r²SCAN gives TiW2NbC2 [Pm] a ⟨d⟩ from the W site to its 3 NNs of 2.111 Å.